Simulation summary

formula & symmetry & theory & energy width ΔE of the hyperbolic window [eV] & average interband dielectric loss factor ε″ over the 800–2500 nm band \\
\hline
PtRh3Te8 & C2/m & r2SCAN+rVV10 & 0.00 & 24 \\
Zr2Co5B4 & Fmmm & r²SCAN & 0.00 & 34 \\
SrIrGa₄ & Cmcm & r²SCAN & 0.00 & 50 \\
Hf₂NbZn & P4/mmm & r²SCAN & 0.00 & 44 \\
Mg₆IrPt₅ & P2/m & r²SCAN & 0.00 & 34 \\
PtCu₄Ga & P3̄m1 & r²SCAN & 0.00 & 27 \\
LaMgPd₅P₂ & P4/mmm & r²SCAN & 0.00 & 35 \\
YSc₅Rh₄ & P4/mmm & r²SCAN & 0.00 & 43 \\
Hf₂Mn & P3̄m1 & r²SCAN & 0.00 & 54 \\
SrPtZnGa2 & I-4m2 & r²SCAN & 0.00 & 28 \\
La₈Bi₃Te₄Se & R3̄m & r2SCAN+rVV10 & 0.00 & 3.9 \\
V₂CSe & P6₃/mmc & r²SCAN & 0.00 & 48 \\